Computed values

compound & space group & case & method & remark & formation energy [eV/atom] & lab value \\
\hline
ScInAlN3 & C2/m & - & DFT (LDA) & - & -1.17 & - \\
Fe4Co5Pt & Cmmm & - & DFT-PBEsol & - & 0.07 & - \\
CaNi4B & P6/mmm & - & DFT-PBE & - & -0.31 & - \\
Hg3PO4Br & P2_13 & - & DFT-PBEsol & - & -1.17 & - \\
SnSi7C8 & P3m1 & - & DFT (LDA) & doubtful: it includes the strain energy of another functional's geometry & -0.03 & - \\
RhCuAl2 & P4/mmm & - & DFT-PBE & - & -0.63 & - \\
CoNi4Si10 & R-3m & - & r2SCAN+rVV10 & doubtful: it includes the strain energy of another functional's geometry & -0.39 & - \\
SrCaHf2O6 & Fm-3m & - & DFT-r2SCAN & doubtful & -3.54 & - \\
LuSr2VO6 & P4/mmm & - & DFT-PBEsol & - & -3.01 & - \\
CsKSe & F-43m & - & DFT-PBEsol & - & -1.06 & - \\
InGaP2 & Cm & - & MACE-MPA-0 (machine-learned potential) & - & -0.30 & - \\
CdO & Fm-3m & - & DFT (LDA) & doubtful: it includes the strain energy of another functional's geometry & -1.23 & formation enthalpy -258.2 kJ/mol (monteponite) \\
alpha-NaOH & - & initialized in the P21/m phase & DFT-PBE & - & -1.31 & formation enthalpy -425 kJ/mol (rhombic, 298 K) \\
InSc2AlN4 & I-4m2 & - & PET-MAD-S 1.6 (machine-learned potential) & - & -1.34 & - \\
SiSn & Pm-3m & - & DFT-PBE & - & 0.48 & - \\
ZrCoNiSi2 & I-4m2 & - & DFT-PBEsol & - & -0.87 & - \\